Calculated properties

YAuO2 (space group P63/mmc), +1% biaxial strain in the (0001) plane / PBEsol / (0001) out-of-plane strain -0.682 %
Mo2 Ta1 Te8 W1 (space group Imm2) / HSE06 / N(E) within ~0.4 eV of E_F 0.213 states/eV per atom